unsupported 5-cation-layer Hf0.5Zr0.5O2 (011) slab cleaved from the antipolar Pbca phase, indexed with a = 10.0 Å, b = 5.2 Å, c = 5.1 Å, alternating Hf/Zr layers, no adsorbates; one-shot HSE06 on r²SCAN+rVV10 orbitals and geometries (remark: not checked against measurements; it may have no barrier to the lower form; only metastable; the k-mesh can miss a band edge); electron affinity (from the bulk band edge, face with the higher vacuum level) 2.18 eV; electron affinity (from the bulk band edge, face with the lower vacuum level) 1.61 eV
D8m pentatungsten trisilicide, r2SCAN lattice parameters and atomic positions; PBEsol + Boltzmann transport with a constant mean free path (remark: the same calculation in r2SCAN missed its lab check); apparent carrier density from the size of the mean Hall coefficient at 295 K 1.89 ×10²² cm⁻³; Hall mobility at 295 K per nm of mean free path 2.16 cm²/(V s)
reaction Mo(CO)(PF3)(g) + e⁻ → Mo(PF3)⁻(g) + CO⁺(g) + e⁻; r²SCAN-D4//ωB97X-D3(BJ) (remark: not checked against measurements; a ground state's spin is unsure); thermochemical threshold energy at 0 K 15.06 eV
gas-phase reaction Mo(OH)5 → Mo(OH)4 + OH; PBE0-D3(BJ); Mo-O distance to the leaving ligand in the reactant 1.904 Å; total Wiberg-Mayer bond order to the leaving ligand 0.89; relaxed force constant of the bond that breaks 337 N/m; Bader charge on the leaving ligand in the reactant -0.53 e; electronic dissociation energy to unrelaxed fragments 403 kJ/mol